{"formula": "InCu2Sb", "sg": "P4/mmm, No. 123", "xc": "hybrid DFT (HSE06)", "computed electronic band gap [eV]": 0.00}